Simulation summary

## β-Ga<sub>2</sub>O<sub>3</sub> (space group C2/m), Ca<sub>Ga</sub>-N<sub>O</sub> complex, charge +3, spin 1/2, on the O site with 3 Ga at a mean 1.91 Å and the Ga site with 6 O at a mean 2.00 Å, about C1 symmetry, nucleus: Ga with 3 O at 1.78 to 1.79 Å and 1 N at 2.24 Å, 2.24 Å from the atom with the most spin
DFT-HSE06 results
remark: the isotropic part lacks core polarization
isotropic ⁶⁹Ga hyperfine coupling a: -26.5 MHz
axial ⁶⁹Ga hyperfine coupling b (A∥ = a + 2b): 3.20 MHz

## MoO2Cl2 adsorbed on fluorinated bixbyite In2O3(111), with 10.1 F per nm², coverage 0.56 per nm², intact
r²SCAN+rVV10 results
remark: not checked against measurements; one of several forms of this termination; at best metastable, as a reacted form is lower in r2SCAN+rVV10
adsorption energy (negative if bound): -1.68 eV

## Zr-N bond breaking at the oxidized surface of zirconium nitride (modeled by the cluster Zr(OH)<sub>3</sub>-NH<sub>2</sub>) by an aqueous F⁻ etchant, explicit solvation by 3 further H2O, 1 mol dm⁻³ etchant, mechanism in which the metal first coordinates the new ligand
r²SCAN-D4/SMD//B3LYP-D4 results
remark: this method missed its lab check; the metal has fewer neighbors than in many solids, so may react far more easily than its film; the metal may hold too few waters; ωB97M-V's barriers on metals are below measured ones
Gibbs energy barrier at 25 °C (largest rise from the reactants or any minimum reached first): 34.0 kJ/mol
log10 of the Eyring rate per bond in s⁻¹ (25 °C, 1 mol/L of etchant): 6.8

## anatase TiO2 with 1 Zn for Ti and 2 interstitial H in 16 formula units, lowest arrangement found, stress-free, space group P1, the ideal anatase cell's axes a ≤ b
PBEsol on r²SCAN+rVV10 geometries results
remark: not checked against measurements
mean Born effective charge of O along a: -3.10 e
mean Born effective charge of O along b: -3.12 e
mean Born effective charge of O along c: -2.67 e
mean Born effective charge of H along a: 0.57 e
mean Born effective charge of H along b: 0.75 e
mean Born effective charge of H along c: 0.43 e

## B1 PbS, Li<sub>i</sub>
DD-RSH-CAM results
remark: a lower state may be missing; this method missed its lab check
highest stable charge: 1 e
lowest stable charge: 0.00 e

## a regular Si-Si bond with added Cl near the interface of SiO2 on Si(001) (model 3), 1.6 Å into the Si from interface 1
DFT-r2SCAN results
remark: one site in one model; the passivant doesn't stay bonded at the defect; its depth differs with its charge; not checked against measurements
binding energy (positive if bound) relative to a free Cl atom (Fermi level at the CBM of Si): 1.99 eV

## pristine RuO<sub>2</sub>(110), ordered monolayer of the thiol C12H26S (R-SH → RS* + H*, R = dodecyl, H* on a surface anion), grafting density 3.4 molecules/nm², 2 per simulation cell
rev-vdW-DF2 results
remark: this kind of calculation missed its lab check; r2SCAN+rVV10's magnetism here may be an artefact; without spin, though the layer may be magnetic
monolayer thickness (from the uncoated surface's top atom to the molecules', not counting H): 10.5 Å

## GaN, Fe<sub>Ga</sub>-P<sub>N</sub> complex, charge 0, spin 5/2, about C3v symmetry, nucleus: P with 3 Ga at 2.22 Å and 1 Fe at 2.25 Å, part of the defect, 2.25 Å from the atom with the most spin
PBEsol on HSE06 geometries results
remark: the isotropic part lacks core polarization; in a test radical the isotropic part was over 25% off the all-electron value
isotropic ³¹P hyperfine coupling a: 62.2 MHz
axial ³¹P hyperfine coupling b (A∥ = a + 2b): 9.31 MHz

## Si(100)-(2×1), with one H on each dimer atom, C atom (in C5HCuF6O2; bonded to H and 2 C) of the adsorbed product of the step Si-H* + Cu(hfac)2 → Si-Cu(hfac)* + Hhfac, coverage 0.85 per nm²
r²SCAN on r²SCAN+rVV10 geometries results
remark: the product may have lower forms
Bader charge of C (ground state): -0.01 e
Bader charge of C (with the core hole, counting its charge): -1.21 e
adsorbate's gain of Bader electrons with the core hole (which overstates the charge transfer): 0.23

## polar orthorhombic (Pca21) HfO2 with Gd on 6.25% of the cation sites and compensating vacancies on 1.56% of the O sites, (001) film at 0% biaxial strain, one quasi-random Hf30Gd2O63 cell, lowest unconstrained path found for polarization reversal in 32 formula units
DFT-r2SCAN results
remark: not checked against measurements; the path passes a structure below both polar states
switching barrier: 33.4 meV per formula unit

## clean TiN(100) surface, C atom (in C4H10N; bonded to 2 H, N and C; one of 2 alike) of the adsorbed product of the step SiH2(NEt2)2 → SiH2(NEt2)* + NEt2*, adsorbed at a surface density of 0.86 × 10¹⁴ per cm²
PBEsol ΔSCF on r²SCAN+rVV10 geometries results
remark: not checked against measurements; the program warned about the relaxation's electronic state; the product may have lower forms; the hole is probably overscreened in this small cell
core-level C 1s binding-energy shift (relative to C bonded to 2 H, N and C in gaseous SiH2(NEt2)2, after adding the adsorbate-free surface's work function): -2.10 eV

## one tantalum atom incorporated substitutionally on the silicon sublattice of tetragonal MoSi<sub>2</sub> at 4.5 Å below the Mo/Si-terminated (110) surface
r²SCAN+rVV10 on rescaled rev-vdW-DF2 geometries results
remark: the same calculation in rev-vdW-DF2 missed its lab check on pure metals
substitution energy (Ta taken from solid Ta, Si returned to solid Si): 2.27 eV

## In-Ga-O in the amorphous phase (In:Ga at. ratio 1:5), Ga atom (bonded to 4 O; 4.00 Å from the defect) at an O vacancy (charge +2; the missing O was bonded to 1 In and 2 Ga; nearest metals Ga at 2.1 Å, Ga at 2.3 Å, In at 2.4 Å, Ga at 3.1 Å and Ga at 3.2 Å)
LAK on r²SCAN geometries results
remark: such values missed their lab check; a learned potential made the glass; includes a lasting rearrangement of the glass
quadrupole coupling C_Q of ⁷¹Ga: -12.9 MHz

## surface reaction MoBr<sub>4</sub>_ads → MoBr<sub>3</sub>_ads + Br_ads on Mo(110) with 3.6 × 10¹⁴ cm⁻² of preadsorbed C<sub>2</sub>H<sub>5</sub>, surface cell area 1.12 nm²
r²SCAN+rVV10//rev-vdW-DF2 results
remark: the same calculation in rev-vdW-DF2 missed its lab check on clean surfaces' barriers; an adsorbed state may be short-lived; the saddle has no imaginary mode on a rigid slab; an earlier saddle may be higher; further bonds break past the saddle
activation barrier from the adsorbed reactant: 0.35 eV

## SiO<sub>2</sub>/GaN stack with interfaces on the polar GaN faces, added Si atom (bonded to 3 N at 1.68 to 1.70 Å; 1.3 Å into the GaN from the interface at the Ga face (0001) of GaN) at a Ga dangling bond (backed by three N) with Si in place of the Ga (charge +2; 1.3 Å into the GaN from the interface at the Ga face (0001) of GaN) in a stack
r²SCAN ΔSCF on HSE06 geometries results
remark: atoms' shifts narrowly missed their lab check; one small model of the interface; the frozen core made Si's shifts 12% too large in test molecules; includes this model's interface dipole
core-level Si 2p binding-energy shift (relative to the mean line inside the amorphous SiO2 without the defect): 0.62 eV

## gaseous TiCl2Br, name: bromodichlorotitanium
binary-encounter-Bethe (BEB) theory on G0W0 levels//ωB97X-D3(BJ) results
remark: not checked against measurements
total electron-impact ionization cross section at 70 eV: 14.3 Å²
total electron-impact ionization cross section at 100 eV: 13.7 Å²
total electron-impact ionization cross section at 200 eV: 10.6 Å²
total electron-impact ionization cross section at 500 eV: 6.10 Å²
total electron-impact ionization cross section at 1000 eV: 3.67 Å²